First-principles data

We ran DFT (r2SCAN) on Al1 Co1 Si1 (F-43m) and found that its permittivity at 633 nm (ε1) is -9.7 and its permittivity at 633 nm (ε2) is 13.
When Ge2 La1 Mg1 Pd1 (I-4m2) is calculated with DFT (r2SCAN), the states at the Fermi level per eV per atom of its element (La 5d) is 0.44, the states at the Fermi level per eV per atom of its element (La 4f) is 0.071, the states at the Fermi level per eV per atom of its element (Pd 4d) is 0.17, the states at the Fermi level per eV per atom of its element (Ge 4s) is 0.020 and the states at the Fermi level per eV per atom of its element (Ge 4p) is 0.25.
When As2 K1 Li1 Si1 (C2/m) is calculated with DFT (r2SCAN), the band centre from the valence band top (filled shells, As 4p) is -2.78 eV.
We ran DFT (r2SCAN) on Hf1 Ti2 (Cmcm) and found that its interband ε2 (3 eV) is 16 and its interband ε2 (5 eV) is 7.0.
When Mg12 Sr1 (I4/mmm) is calculated with DFT (r2SCAN), the colour CIELAB (L*) is 94, the colour CIELAB (a*) is 0.00, the colour CIELAB (b*) is 0.00 and the colour CIELAB (C*) is 0.00.
We ran r²SCAN+rVV10 on CsLi3Sn4Br12 (Im-3) and found that its mean Bader basin volume (Cs) is 39.2 Å³, its mean Bader basin volume (Li) is 4.7 Å³, its mean Bader basin volume (Sn) is 23.0 Å³ and its mean Bader basin volume (Br) is 40.9 Å³.
When B2 C3 Ni2 Th3 (I4/mmm) is calculated with DFT (r2SCAN), the states at the Fermi level per eV per atom of its element (Th 6d) is 0.34, the states at the Fermi level per eV per atom of its element (Th 5f) is 0.22, the states at the Fermi level per eV per atom of its element (Ni 3d) is 0.60, the states at the Fermi level per eV per atom of its element (B 2p) is 0.23 and the states at the Fermi level per eV per atom of its element (C 2p) is 0.26.
When C15H16O3S (Pc) is calculated with r²SCAN+rVV10, the mean electron mass is 3.50 m_e.
We ran DFT (r2SCAN) on Ni5 Si3 (P6_3/mcm) and found that its elastic constant (C11) is 311 GPa, its elastic constant (C12) is 178 GPa, its elastic constant (C13) is 96.7 GPa, its elastic constant (C33) is 331 GPa and its elastic constant (C44) is 45.4 GPa.
When dittmarite-type NH4CoPO4·H2O is calculated with r²SCAN+U+rVV10, the hole mass (along a) is 1.4 m_e and the hole mass (along c) is 3.8 m_e.
When Rh6 Ti1 W1 (P-6m2) is calculated with DFT (r2SCAN), the reflectance (450 nm) is 69 %, the reflectance (550 nm) is 66 %, the reflectance (633 nm) is 62 % and the reflectance (650 nm) is 61 %.
We ran DFT (r2SCAN) on lutetium dititanate (C2/m) and found that its elastic constant (C11) is 230 GPa, its elastic constant (C12) is 118 GPa, its elastic constant (C13) is 113 GPa, its elastic constant (C22) is 174 GPa, its elastic constant (C23) is 106 GPa and its elastic constant (C33) is 195 GPa.